Computed values

Y2O2Te in I4/mmm, -1% biaxial strain in the (110) plane / r2SCAN / static dielectric constant ε_0 21.5
BeO in Fm-3m / PBEsol (remark: doubtful) / static dielectric constant ε_0 176.9 [experimental value: BeO (hexagonal, P63mc): static permittivity 6.4]
C6H28N6S6Si2 in P-1 / PBEsol / static dielectric constant ε_0 5.8
K2CdH4 in I4/mmm, on the lattice of K2MgH4 / PBEsol / static dielectric constant ε_0 11.9
CsBiSSe in R3m / PBEsol / static dielectric constant ε_0 33.6
KNCO in R3m / PBEsol / static dielectric constant ε_0 4.1
ordered Mg0.5Hg0.25Zn0.25Se0.25Te0.75 in Pmm2 / PBEsol (remark: doubtful) / static dielectric constant ε_0 11.8
alpha-Na2UO4, +3% shear strain between [100] and [010] / PBEsol / static dielectric constant ε_0 10.8